Computed values

[r2SCAN] Pd3SnO6 in Cmmm: plasma energy ħω_p = 1.82 eV, vF,rms = 2.02 ×10⁵ m/s, ρ0λ product = 34.1 ×10⁻¹⁶ Ω m², smallest principal plasma frequency = 0.63 eV, maximum Drude plasma frequency = 2.35 eV, resistivity × MFP along the best axis = 21.5 ×10⁻¹⁶ Ω m²
[r2SCAN] Mg7Au2Sn in I4/mmm: plasma energy ħω_p = 5.56 eV, vF,rms = 9.43 ×10⁵ m/s, ρ0λ product = 15.4 ×10⁻¹⁶ Ω m², smallest principal plasma frequency = 5.13 eV, maximum Drude plasma frequency = 5.77 eV, resistivity × MFP along the best axis = 14.2 ×10⁻¹⁶ Ω m²